- SrCa7 (P-6m2): DFT (LDA) volume 38.7 Å³ per atom
- monoclinic CSi5 (C2/m): DFT (r2SCAN) volume 17.1 Å³ per atom